Computed values

formula, symmetry, functional, result
ThLi₂Sb₂, P3̄m1, r2SCAN+rVV10, effective hole mass parallel to the ab plane 0.43 m_e; mh* along c 0.85 m_e
AlFeCuO₄, P2₁, r2SCAN+U, E_form -2.0 eV atom⁻¹
NiFeP, I4̄m2, r2SCAN, mean net atomic charge of Fe from Bader analysis 0.57 e; mean net atomic charge of Ni from Bader analysis 0.11 e; mean net atomic charge of P from Bader analysis -0.67 e
Pd₅RhTi₂, Pbam, r2SCAN, 3d-projected electron count per Ti site in the occupied bands 2.7; band center ε_3d − EF of occupied Ti states -2.53 eV; 4d-projected electron count per Rh site in the occupied bands 8.3; band center ε_4d − EF of occupied Rh states -2.55 eV; 4d-projected electron count per Pd site in the occupied bands 9.2; band center ε_4d − EF of occupied Pd states -3.24 eV